DFT results

crystal & space group & system & theory & remark & smallest-magnitude principal value of the ¹⁷O hyperfine tensor [MHz] & intermediate-magnitude principal value of the ¹⁷O hyperfine tensor [MHz] & largest-magnitude principal value of the ¹⁷O hyperfine tensor [MHz] & core-polarisation term of the isotropic ¹⁷O HFCC [MHz] \\
\hline
low quartz (silicon dioxide) & - & oxygen–sulfur complex (Oᵢ–S_O), charge -1, spin 1/2, about C1 symmetry, nucleus: O with 2 Si at 1.59 to 1.77 Å, part of the defect, 2.4 Å from the atom with the most spin & hybrid DFT (HSE06) & this charge is never the stable one & -8.17 & -8.44 & -105 & 27.2 \\
o-hafnium dioxide & Pca2₁ & hafnium-site lutetium (Lu_Hf), charge 0, spin 1/2, about C1 symmetry, nucleus: O with 2 Hf at 2.03 to 2.14 Å and 1 Lu at 2.43 Å, 2.34 Å from the atom with the most spin & hybrid DFT (HSE06) & a lower, rearranged state exists; the defect's images may have set the spin's place; the electron may be partly the host's own & 23.4 & 24.6 & -179 & 58.1 \\
rutile titania & P4₂/mnm & fluorine–aluminum complex (F_O–Al_Ti), charge -1, spin 1/2, about C1 symmetry, nucleus: O with 3 Ti at 1.88 to 2.03 Å, 2.03 Å from the atom with the most spin, mean of 2 alike & hybrid DFT (HSE06) & - & 0.70 & 7.82 & 9.27 & -1.11 \\
sapphire (aluminium oxide) & - & hafnium–calcium complex (Hf_Al–Ca_Al), charge -1, spin 1/2, about C3 symmetry, nucleus: O with 3 Al at 1.83 to 1.97 Å and 1 Hf at 2.06 Å, 2.06 Å from the atom with the most spin, mean of 3 alike & hybrid DFT (HSE06) & - & -4.39 & 4.41 & 4.58 & 1.36 \\
monoclinic ZrO2 & P21/c & Nb on Zr's site next to Sc on Zr's site, charge -1, spin 1/2, about C1 symmetry, nucleus: O with 3 Zr at 2.16 to 2.27 Å and 1 Nb at 2.17 Å, 2.17 Å from the atom with the most spin & hybrid DFT (HSE06) & - & 4.92 & 5.84 & -5.97 & 1.57 \\
beta-gallia & - & oxygen–tin complex (Oᵢ–Sn_Ga), charge 0, spin 1/2, on the Ga site with 6 O at a mean 2.00 Å, about C1 symmetry, nucleus: O with 2 Ga at 2.01 to 2.22 Å, 2 O at 2.11 to 2.15 Å and 1 Sn at 2.20 Å, part of the defect and with the most spin & hybrid DFT (HSE06) & this charge is never the stable one & 74.3 & 75.4 & -255 & 96.5 \\
rock-salt magnesia & - & magnesium-site zinc (Zn_Mg), charge +1, spin 1/2, about D2h symmetry, nucleus: O with 1 Zn at 2.07 Å and 5 Mg at 2.11 to 2.16 Å, 2.9 Å from the atom with the most spin, mean of 2 alike & hybrid DFT (HSE06) & - & 7.95 & 8.10 & -57.3 & 18.3 \\
zircon (ZrSiO₄) & - & nitrogen–aluminum complex (N_O–Al_Si), charge +3, spin 1/2, about C1 symmetry, nucleus: O with 1 N at 1.16 Å and 2 Zr at 2.44 to 2.65 Å, 1.16 Å from the atom with the most spin & hybrid DFT (HSE06) & - & 27.7 & 41.0 & -105 & 32.5 \\
wurtzite zinc(II) oxide & P6₃mc & vacancy–sulfur complex (V_Zn–S_O), charge +1, spin 1/2, about C1 symmetry, nucleus: O with 3 Zn at 1.94 to 1.96 Å, 2.44 Å from the atom with the most spin & hybrid DFT (HSE06) & - & -60.9 & -60.9 & -197 & 38.9 \\
ordered Hf₀.₅Zr₀.₅O₂ & Pc & nitrogen–aluminum complex (N_O–Al_Hf), polar orthorhombic phase, Hf and Zr in alternate (001) planes, charge +1, spin 1/2, on the O site with 2 Hf and 1 Zr at a mean 2.11 Å, about C1 symmetry, nucleus: O with 1 Al at 1.92 Å and 2 Zr at 2.05 to 2.14 Å, 2.66 Å from the atom with the most spin & hybrid DFT (HSE06) & - & -2.22 & -2.39 & -12.0 & 2.32 \\
hafnon (hafnium orthosilicate) & - & phosphorus–nitrogen complex (P_Si–N_O), charge +1, spin 1/2, about Cs symmetry, nucleus: O with 1 Si at 1.63 Å and 2 Hf at 2.11 to 2.31 Å, 2.8 Å from the atom with the most spin, mean of 2 alike & hybrid DFT (HSE06) & - & -3.07 & -3.20 & -15.5 & 3.14 \\
bixbyite yttrium(III) oxide & - & zirconium–hafnium complex (Zr_Y–Hf_Y), charge +1, spin 1/2, on the Y site with 6 O at a mean 2.28 Å and the Y site with 6 O at a mean 2.28 Å, about C1 symmetry, nucleus: O with 1 Zr at 2.26 Å and 3 Y at 2.28 to 2.36 Å, 2.26 Å from the atom with the most spin & hybrid DFT (HSE06) & - & -11.5 & -11.6 & -16.0 & 0.73 \\